Calculated properties

HSE12s predicts that hcp Au (P63/mmc) (-1% uniaxial strain along [11-20]) (remark: doubtful: the k-mesh, or the interpolation on it, may be too coarse) has an E_strained − E_unstrained of -0.519 meV per atom and a longitudinal stress in uniaxial tension (+) or compression (−) of 0.533 GPa. SevenNet-0 (machine-learned potential) gives trigonal BaSi2 ((10-10) biaxial strain, ε = +0.75%) an E_strained − E_unstrained of 0.248 meV per atom and a direction-averaged in-plane stress σip (positive for tension) of 0.207 GPa.